Computed values

According to r²SCAN+D3(BJ), Ti2VC in P6_3/mmc has a volume of 13.0 Å³/atom.
At the MACE-MPA-0 (machine-learned potential) level, CaCoS2O8 in C2/m shows a volume of 13.0 Å³/atom.
According to PBEsol+D3(BJ), KTlS in P2_1/m has a volume of 28.2 Å³/atom.
At the DFT (PBEsol) level, Al4N3P in P-43m (at 8 GPa) shows a volume of 12.0 Å³/atom.
According to PBEsol+D3, CN in Pnnm has a volume of 6.1 Å³/atom.
At the MACE-MPA-0 (machine-learned potential) level, MgLaPd2Ga in I-4m2 shows a volume of 20.8 Å³/atom.
At the r²SCAN+SOC level, La6Sb3Se2S in C2/m shows a volume of 31.6 Å³/atom.
At the PET-OMat-S (machine-learned potential) level, Ti3WC3N in R3m shows a volume of 10.1 Å³/atom.
According to HSE06 hybrid DFT, Zr7Mo in P4/mmm has a volume of 21.9 Å³/atom.
According to DFT (PBEsol), CuInSO in C2/m has a volume of 17.4 Å³/atom.
According to HSE06 hybrid DFT, Mg5TaO6 in C2/m (remark: doubtful: a missing or small moment may come from starting with too little spin, or none) has a volume of 9.9 Å³/atom.
According to DFT-LDA, Zn2P in Fm-3m has a volume of 16.2 Å³/atom.
At the CAM-B3LYP level, Ga5AlAs4Sb2 in P3m1 shows a volume of 24.7 Å³/atom.
At the HSEsol level, Li5Pt in P4/mmm shows a volume of 16.4 Å³/atom.
At the r2SCAN meta-GGA level, BaZn in P4/mmm shows a volume of 34.0 Å³/atom.
According to GAM, ordered AlP0.5Sb0.5 in P3m1 (pressure: 2 GPa) has a volume of 24.4 Å³/atom.